{"formula": "(20-1) Ag2ZrTe3 surface", "sg": "C2/m, No. 12", "case": "terminated by Te over Te and Zr", "xc": "r2SCAN+rVV10", "isotropic surface stress f (tensile positive) [N/m]": 0.5}
{"formula": "BaHf2O5", "sg": "C2/m, No. 12", "case": "Mn-on-Hf substitution, on the 4i (0.46, 0, 0.29) site", "xc": "HSE06", "remark": "further charges may be stable", "transition level ε(2+/+) measured from the VBM [eV]": 0.13, "transition level ε(2+/+) measured down from the CBM [eV]": 4.98, "transition level ε(+/0) measured from the VBM [eV]": 0.45, "transition level ε(+/0) measured down from the CBM [eV]": 4.66, "transition level ε(0/-) measured from the VBM [eV]": 1.41, "transition level ε(0/-) measured down from the CBM [eV]": 3.70}
{"formula": "(001) CuGa2O(SeO3)3 surface", "sg": "Pmna, No. 53", "case": "terminated by O over Se", "xc": "r2SCAN", "filled surface-state position with respect to the VB maximum [eV]": 0.11, "isotropic surface stress f (tensile positive) [N/m]": 0.2}
{"formula": "GaP", "case": "S-on-P substitution paired with the P vacancy", "xc": "HSE06", "remark": "the host may rearrange around S_P–v_P(0); S_P–v_P can rearrange into a lower defect", "net spin magnetic moment ms at defect charge 0 [Bohr magnetons]": 0}
{"formula": "(10-10) C40 VSi2 surface", "sg": "P6_422, No. 181", "case": "terminated by V over 2 Si", "xc": "r2SCAN", "vacuum work function [eV]": 3.66, "measured": "VSi2 (P6222): work function = 3.2 eV (298 K)"}
{"formula": "α-quartz GeO2", "case": "diffusion of O-site N via O vacancies, q = +1", "xc": "RPA+ on HSE06's orbitals", "remark": "r2SCAN's barrier changed by -0.34 eV from the smaller supercell to the larger, so it may not be converged in the cell's size; In r2SCAN a form with the empty site further from the guest, or the host further rearranged, lies up to 1.4 eV below the lowest compact form; The r2SCAN search in 243 sites also met a path whose top is at only about 2.0 eV; this method missed its lab check", "3D migration barrier [eV]": 2.91}
{"formula": "ZnAlAsSe", "sg": "R3m, No. 160", "case": "neutral Se vacancy, Se-rich conditions", "xc": "r2SCAN", "unrelaxed formation energy E_f [eV]": 4.56, "change in net magnetisation [Bohr magnetons]": 0.0}
{"formula": "(010) wolframite-type InVO4 surface", "case": "terminated by 2 O over V, from the bulk band edges", "xc": "HSE06", "electron affinity [eV]": 5.13}